First-principles data

Compound, Space group, System, Functional, Remark, ¹⁸⁹Os anisotropic hyperfine parameter b (A_∥ = a + 2b) [MHz]
4H-SiC, P63mc, "Os on Si's site, 4H polytype, charge +1, spin 1/2, on the quasi-cubic site of Si, about Cs symmetry, nucleus: Os with 4 C at 1.95 to 1.98 Å, part of the defect and with the most spin", DFT-HSE06, "transition-metal guests' couplings missed their lab check; the orbital term is left out, and may be large; the isotropic part lacks core polarization; in a test radical the isotropic part was over 25% off the all-electron value", -65.4